DFT results

Compound	Space group	Case	Method	Remark	Result
Y₃LaCa₄Te₇S	C2/m	middle pair	mBEEF	-	DOS within ~0.4 eV of EF 0.447 states/eV per atom
ZrVTe₄ (zirconium vanadium telluride)	-	neutral zirconium vacancy in a sheet, 36-atom cell	r2SCAN+rVV10	-	DOS within ~0.4 eV of EF 0.461 states/eV per atom; spin polarization near EF 51.70 %; net spin magnetic moment per cell 8.394 μ_B; maximum spin magnetic moment on a single atom 1.802 μ_B
Co-Ni-Cu-Al compound CoNi₃Cu₂Al₆	P4mm	mercury-for-aluminum substitution (site 2 of 6), 16.7% Hg	HLE17	-	DOS within ~0.4 eV of EF 0.314 states/eV per atom; spin polarization near EF 1.35 %; net spin magnetic moment per cell 0.657 μ_B; maximum spin magnetic moment on a single atom 0.756 μ_B
Sr-Pd-Zn compound Sr₄PdZn₃	Pmm2	neutral strontium vacancy (next to 4 Pd, 6 Sr and 3 Zn), 32-atom cell	vdW-DF-C09	-	DOS within ~0.4 eV of EF 0.622 states/eV per atom
SnTe2	C2/m	Sb substituting for Te, 1 in 16	r2SCAN+rVV10	-	DOS within ~0.4 eV of EF 0.504 states/eV per atom
LaCu4Al8	Immm	neutral Al interstitial, 26-atom cell	HSE06	-	DOS within ~0.4 eV of EF 0.293 states/eV per atom
Sn6CGe5	P1	P substituting for Ge (site 5 of 5), 1 in 10	HSE06	-	DOS within ~0.4 eV of EF 0.131 states/eV per atom
Mg-In-Al compound MgInAl	I4mm	-	OFR2	-	DOS within ~0.4 eV of EF 0.448 states/eV per atom
Y₅ZrSb₆ (yttrium zirconium antimonide)	C2/m	neutral yttrium interstitial, 36-atom cell	HSE06	-	DOS within ~0.4 eV of EF 0.357 states/eV per atom
Sc-Fe-Al compound ScFeAl₅	P4/mmm	neutral scandium antisite on the aluminum site (12-fold site), 28-atom cell	PBEsol	doubtful: the average over energy may be far from the value at the Fermi level itself, and can even change the other way	DOS within ~0.4 eV of EF 0.523 states/eV per atom
SrCuGe (strontium copper germanide)	P-6m2	-	WC	doubtful	DOS within ~0.4 eV of EF 0.577 states/eV per atom
IrCo₂MoTi₂Si₃	Pm	-	TM	-	DOS within ~0.4 eV of EF 0.736 states/eV per atom
Nb2CuCS2	P3m1	neutral Cu-on-S antisite (6-fold site), 24-atom cell	PBEsol	-	DOS within ~0.4 eV of EF 0.282 states/eV per atom
La5Ir2Zn5	C2/m	-	HSE12s	-	DOS within ~0.4 eV of EF 0.714 states/eV per atom
Co₂LaGeN	Cmcm	-	PBEsol	-	DOS within ~0.4 eV of EF 0.802 states/eV per atom; spin polarization near EF 6.93 %; Voigt–Reuss–Hill shear modulus 70.56 GPa; E_Hill 184.2 GPa; maximum spin magnetic moment on a single atom 0.298 μ_B; polycrystalline Poisson's ratio ν (Hill average) 0.305
Y-Au-In compound YAuIn	P31m	neutral indium antisite on the yttrium site, 27-atom cell	r2SCAN+SOC	-	DOS within ~0.4 eV of EF 0.391 states/eV per atom
Zn-Cu-Ag compound Zn₄CuAg₃	R-3m	-	r²SCAN	-	DOS within ~0.4 eV of EF 0.254 states/eV per atom; formation energy referenced to the Fd-3m phases of ZnAg and ZnCu 25.89 meV per atom
V2MoRu	P4/mmm	Ni substituting for Ru, 1 in 8	HSE06	-	DOS within ~0.4 eV of EF 0.418 states/eV per atom
Ir-Co-Ni compound IrCo₁₄Ni	P4/mmm	gold-for-cobalt substitution (site 5 of 5), 1 in 28	r2SCAN+rVV10	-	DOS within ~0.4 eV of EF 0.819 states/eV per atom; spin polarization near EF -66.37 %; net spin magnetic moment per cell 53.84 μ_B; maximum spin magnetic moment on a single atom 2.031 μ_B
PbHgSn₂Se₄ (lead mercury tin selenide)	Cccm	-	PBEsol	-	DOS within ~0.4 eV of EF 0.289 states/eV per atom
U4Te3O4	I4/mmm	N substituting for O, 25% N	PBEsol+U	-	DOS within ~0.4 eV of EF 0.231 states/eV per atom; spin polarization near EF 66.98 %; net spin magnetic moment per cell 9.076 μ_B; maximum spin magnetic moment on a single atom 2.127 μ_B
Ti-Ta-Mo compound TiTaMo₂	P4/mmm	neutral tantalum vacancy, 32-atom cell	HSE06	-	DOS within ~0.4 eV of EF 0.791 states/eV per atom
TiZrGeSi₃	C222₁	neutral silicon vacancy (10-fold site), 36-atom cell	AM05	-	DOS within ~0.4 eV of EF 0.442 states/eV per atom
Ta-Nb-Pb compound Ta₃Nb₅Pb	Imm2	-	HSE06	doubtful: the cells may differ in a second way, such as a distortion that only some of them made, so their differences needn't come from the stated change	DOS within ~0.4 eV of EF 0.650 states/eV per atom; formation energy referenced to the I4/mmm phases of Nb₈Pb and Ta₈Pb -12.19 meV per atom
VSn₂Pt₂Se₁₀ (vanadium tin platinum selenide)	P-3m1	neutral vanadium antisite on the platinum site, 45-atom cell	rVV10	-	DOS within ~0.4 eV of EF 0.408 states/eV per atom; spin polarization near EF 54.44 %; net spin magnetic moment per cell 4.876 μ_B; maximum spin magnetic moment on a single atom 1.515 μ_B
V3Ga2N	P4132	-	HISS	-	DOS within ~0.4 eV of EF 0.348 states/eV per atom
Zr₂Se (zirconium selenide)	P6₃/mmc	sulfur-for-selenium substitution, 1 in 8	r²SCAN	-	DOS within ~0.4 eV of EF 0.566 states/eV per atom
Pd₃NiGe₄ (palladium nickel germanide)	Pm	neutral palladium vacancy (site 2 of 3), 32-atom cell	HSEsol	-	DOS within ~0.4 eV of EF 0.240 states/eV per atom
Ti-W-In compound Ti₄WIn₃	P4/mmm	-	r2SCAN+SOC	-	DOS within ~0.4 eV of EF 0.706 states/eV per atom
Y₂BiO₂ (yttrium bismuth oxide)	I4/mmm	manganese-for-yttrium substitution, 1 in 10	HSE06	-	DOS within ~0.4 eV of EF 0.108 states/eV per atom; spin polarization near EF -0.08 %; net spin magnetic moment per cell 4.015 μ_B; maximum spin magnetic moment on a single atom 3.380 μ_B
Y₅LaPSb₅	Cm	-	r²SCAN	-	DOS within ~0.4 eV of EF 0.129 states/eV per atom; formation energy referenced to the C2/m phases of La₆PSb₅ and Y₆PSb₅ 6.346 meV per atom
Fe-Sn compound FeSn₂	Fmmm	yttrium-for-tin substitution (site 1 of 2), 1 in 24	PBEsol	-	DOS within ~0.4 eV of EF 0.583 states/eV per atom; spin polarization near EF -1.38 %; net spin magnetic moment per cell 0.593 μ_B; maximum spin magnetic moment on a single atom 1.752 μ_B